DFT (PBEsol) run on CoSi2 [Fm-3m, No. 225], Co lattice sites left vacant at random, 17% of Co sites, equivalent to 5.8 per 100 total lattice sites finished: shortest distance from Co to the nearest Co = 3.53 Å, shortest distance from Co to the nearest Si = 2.25 Å, shortest distance from Si to the nearest Si = 2.36 Å